First-principles data

Formula & Space group & Theory & Result \\
\hline
PtBr3 (platinum tribromide) & #148 & r²SCAN+rVV10 & electrons per atom (filled shells, Pt 5d) 8.5; band centre from the valence band top (filled shells, Pt 5d) -2.97 eV; electrons per atom (filled shells, Br 4p) 5.2; band centre from the valence band top (filled shells, Br 4p) -2.57 eV \\
BaIn2Te4 & #125 & r²SCAN+rVV10 & electrons per atom (filled shells, Ba 5p) 6.0; band centre from the valence band top (filled shells, Ba 5p) -12.90 eV; electrons per atom (filled shells, In 5s) 1.1; band centre from the valence band top (filled shells, In 5s) -5.50 eV; electrons per atom (filled shells, In 5p) 1.7; electrons per atom (filled shells, Te 5s) 1.8 \\